Simulation summary

We ran ωB97M-V//ωB97X-D3(BJ) on Mo(O)H2⁻ formation by electron attachment to gas-phase MoO2H2 with loss of a neutral oxygen atom (remark: not checked against measurements; unsure, as CCSD(T) disagrees; a ground state's spin is unsure) and found that its thermodynamic threshold energy at 0 K is 4.87 eV. When the gas-phase reaction e + Se(SiH3)2 → SiH3⁺ + Se(SiH3) + 2e is calculated with r2SCAN-D4//ωB97X-D3(BJ) (remark: not checked against measurements), the thermodynamic threshold energy at 0 K is 11.46 eV. When an In atom (bonded to 5 O at 2.08 to 2.18 Å) in amorphous indium gallium oxide with an atomic In:Ga ratio of 3:1 (quenched, defect-free, sample ID 4) is calculated with LAK on r2SCAN geometries (remark: such values missed their lab check, which had only other elements; a learned potential made the glass), the ¹¹⁵In quadrupole coupling C_Q (eQV_zz/h) is 181 MHz. We ran ωB97M-V//ωB97X-D3(BJ) on gaseous Fe(PF3) (name: (trifluorophosphine)iron) (remark: not checked against measurements; a ground state's spin is unsure) and found that its vertical IP is 6.41 eV, its adiabatic IP is 6.29 eV, its VEA is 0.93 eV and its electron affinity E(optimized neutral) − E(optimized anion) is 1.08 eV. When CaAg2Ge2 in No. 139 (J ⟂ [1-10] within the (110) surface plane, single crystal, Fuchs-Sondheimer-type diffuse surfaces with p = 0) is calculated with r2SCAN + a Boltzmann size-effect model (remark: not checked against measurements; its bulk resistivity comes from a calculation that missed its lab check), the square-wire resistivity at 295 K and 5 nm linewidth is 30.3 μΩ·cm, the square-wire resistivity at 295 K and 10 nm linewidth is 19.3 μΩ·cm and the square-wire resistivity at 295 K and 20 nm linewidth is 13.7 μΩ·cm. We ran r2SCAN (VASP) on S on Ge's site at the intrinsic stacking fault on (111) in Ge in Fd-3m (charge 0, relative to its site in the bulk) (remark: not checked against measurements; the reference site may not be converged; a lower structure may be missing) and found that its site energy at 0.4 Å from the fault center (hexagonal stacking) is -0.278 eV, its site energy at 2.9 Å from the fault center (hexagonal stacking) is -0.212 eV, its segregation energy in a cubic-stacked layer 3.7 Å from the fault centre is -0.165 eV and its segregation energy in a cubic-stacked layer 10.3 Å from the fault centre is -0.049 eV. When GaAs in F-43m (in biaxial tension in (110), equal strains in the plane, free along its normal) is calculated with r²SCAN, the elastic strain energy per atom under a biaxial strain of 12% is 257.4 meV atom⁻¹, the elastic strain energy per atom under a biaxial strain of 14% is 332.6 meV atom⁻¹, the elastic strain energy per atom under a biaxial strain of 16% is 411.4 meV atom⁻¹, the elastic strain energy per atom under a biaxial strain of 18% is 492.1 meV atom⁻¹ and the elastic strain energy per atom under a biaxial strain of 20% is 573.1 meV atom⁻¹. When the gas-phase dissociation SiCl2BrI⁻ → SiClBrI⁻ + Cl is calculated with ωB97M-V//ωB97X-D3(BJ) (remark: not checked against measurements), the E_diss at 0 K is 2.65 eV. We ran rev-vdW-DF2 on the MoSi2(10-11) surface reaction SiF2CH3* → SiFCH3* + F* (hexagonal crystal structure, Si-terminated slab) (remark: not checked against measurements) and found that its ΔE of reaction with adsorbates at infinite separation is -0.20 eV. We ran PBEsol on Ta_2/(2×2)-O/Ru(0001) (θ_O = 0.25 ML, O at hcp sites) (lowest energy found, reactions with the surface allowed) (remark: the same calculation in r2SCAN+rVV10 missed its lab check; it reacts with the surface, and a lower structure may well be missing) and found that its energy gain per atom on clustering of isolated adatoms (positive if clustering is favourable) is 1.15 eV, its energy per atom relative to the bulk metal is -1.33 eV and its cohesive energy per atom of the adsorbed cluster, including its bonding to the surface, vs. free atoms (positive = bound) is 10.26 eV. We ran HSE06 on r2SCAN geometries on an O atom (bonded to 1 In, 1 Ga and 1 Zn at 1.83 to 2.10 Å) (the lower in coupling of 2 such) in amorphous In-Ga-Zn oxide (In:Ga:Zn = 4:2:3) (defect-free, quenched sample 6) (remark: such values missed their lab check; a learned potential made the glass) and found that its C_Q(¹⁷O) is 4.50 MHz. When a slab model of the orthorhombic Pca21 ZrO2 (111) surface (free-standing, 5 cation layers) (polar c axis, coverage of 4 HF per 46 Å² on each face) is calculated with r2SCAN+rVV10 (remark: not checked against measurements), the avg. OH–cation bond length (CN 3, positive polar face) is 2.29 Å, the average Bader charge q_B of OH bridging 3 cations on the positively polarised face is -0.68 e, the d_avg(H2O–cation) for 1-coordinate H2O at the positive polar surface is 2.33 Å and the Bader charge averaged over H2O species bonded to 1 cation at the surface with positive bound charge is 0.05 e.